Crystal & Space group & Theory & Mean electron mass [m_e] \\
\hline
Ir3Si7 & Im-3m & r²SCAN & 0.35 \\
NaCsSiF$_6$ & P312, No. 149 & r²SCAN & 0.62 \\
Ag$_3$TlLi$_2$Br$_6$ & C2/m, No. 12 & r²SCAN+rVV10 & 0.61 \\
Ca$_2$BaF$_7$ & C2/m, No. 12 & r²SCAN & 17.00 \\
Mg30NiFeO32 & P4/mmm & r²SCAN+U & 32.00 \\
SrSeS$_2$ & C2/c, No. 15 & r²SCAN+rVV10 & 0.47 \\
Y$_2$LaK$_3$Se$_6$ & C2/m, No. 12 & r²SCAN+rVV10 & 0.59 \\
Fr$_2$BrCl$_7$ & I4/mmm, No. 139 & r²SCAN+rVV10 & 0.94 \\